First-principles data

Formula; Case; Theory; O-Cl distance [Å]
gaseous ClO; name: chlorine monoxide; ωB97X-D3(BJ); 1.563